First-principles data

r²SCAN+rVV10 run on bare Pt(111) surface, reaction CCTBA → CO* + C11H10Co2O5* (dissociative adsorption), 1.07 nm² cell (remark: its electronic state is in doubt) finished: difference in zero-point energy between the transition state and the adsorbed state = -0.01 eV, ZPE correction to the apparent activation barrier, measured from the separated reactants = -0.05 eV, zero-point energy correction to the adsorption energy before reaction = -0.04 eV, zero-point energy correction to the reaction energy from the separated reactants to the product = -0.04 eV
r²SCAN+rVV10 run on H-covered AlN(0001)-(2×2) surface with N adatoms, reaction CH3(g) + H* → CH4(g) (abstraction by a radical) at a surface N adatom, 1.00 nm² cell (remark: an electron probably moves on adsorption; the surface has already gained unpaired spins) finished: difference in zero-point energy between the transition state and the adsorbed state = -0.12 eV, zero-point energy correction to the adsorption energy before reaction = 0.10 eV